ωB97M-V/SMD//B3LYP-D4 with no outer waters predicts that [Zr(C₃H₂O₄)(OH)(H₂O)₄]+ (solvent: water) (distorted pentagonal bipyramidal, singlet, ligand bound by 2 carboxyl O; ligand, in any protonation state: malonate) has a Wiberg bond index between Zr and the carboxyl O of the ligand of 0.57, a Wiberg index for the zirconium–hydroxide bond of 1.08, a lowest Zr–OH2 Wiberg bond index of 0.31 and a maximum Zr–OH₂ Wiberg bond index of 0.35.